{"compound": "indium aluminum nitride InAlN₂", "space_group": "I-42d", "system": "(110) surface, 6.6 Å slab", "method": "LDA", "electron affinity [eV]": 4.61}
{"compound": "WSe2", "system": "Mo substituting for W in a sheet, 1 in 12", "method": "GGA-PBEsol", "substitution energy [eV]": -0.39}
{"compound": "MgZnGe2Te6", "space_group": "Pm", "method": "PET-OMAD-S (machine-learned potential)", "formation energy [eV per atom]": -0.17}
{"compound": "SnSiC₂", "space_group": "P3m1", "method": "PBE+D3(BJ)", "hole mass (harmonic mean over directions) [m_e]": 0.447}
{"compound": "Ti-Rh compound TiRh", "space_group": "R-3m", "system": "(11-20) surface, 8.8 Å slab", "method": "GGA-PBE", "remark": "doubtful: it includes the strain energy of another functional's geometry", "surface energy [J/m²]": 1.75}
{"compound": "Sn₂SiGeO₈", "space_group": "Immm", "method": "MACE-MPA-0 (machine-learned potential)", "bulk modulus [GPa]": 204}
{"compound": "yttrium scandium indium nitride YScInN₃", "space_group": "Amm2", "method": "GGA-PBE", "calculated band gap [eV]": 1.05}
{"compound": "Cr₂SbTe", "space_group": "P-6m2", "method": "LDA", "density of states within about 0.2 eV of the Fermi level [states/eV per atom]": 0.589, "mean Fermi velocity [10⁵ m/s]": 3.946, "spin polarisation near the Fermi level [%]": 29.51, "largest spin moment on one atom [μB]": 3.309}
{"compound": "Hf4ZrS10", "space_group": "C2/m", "system": "sheet, 1 layer", "method": "PBE+D3(BJ)", "cleavage energy [J/m²]": 0.40}
{"compound": "Na8TeSeO10", "space_group": "P1", "method": "MACE-MPA-0 (machine-learned potential)", "bulk modulus [GPa]": 52}
{"compound": "(100)-oriented CoNiGeSi surface", "space_group": "P2₁", "system": "4.6 Å slab", "method": "r²SCAN", "work function [eV]": 4.74}
{"compound": "Ba₂FeTaO₆ (barium iron tantalate)", "space_group": "P4/mmm", "method": "r2SCAN+rVV10", "remark": "not the ground state", "density of states within about 0.4 eV of the Fermi level [states/eV per atom]": 0.106, "spin polarisation near the Fermi level [%]": -53.04, "largest spin moment on one atom [μB]": 3.993}
{"compound": "niobium molybdenum nitride NbMoN₂", "space_group": "P-6m2", "system": "(11-20) surface, 8.8 Å slab", "method": "PET-MAD-S 1.6 (machine-learned potential)", "surface energy [J/m²]": 1.79}
{"compound": "(11-20)-oriented AuGaSeTe surface", "space_group": "R3m", "system": "6.4 Å slab", "method": "PET-OMAD-S (machine-learned potential)", "surface energy [J/m²]": 0.15}
{"compound": "CdHgSTe", "space_group": "R3m", "system": "neutral Cdᵢ center, 28 atoms per supercell", "method": "GGA-PBEsol", "largest shift of a host atom [Å]": 1.625}
{"compound": "SnSiO₄", "space_group": "P2", "system": "Sb_{Sn} center (site 2 of 2), on 1 of 6 sublattice sites", "method": "GGA-PBE", "net spin moment of the cell [μB]": 0.926, "largest spin moment on one atom [μB]": 0.197}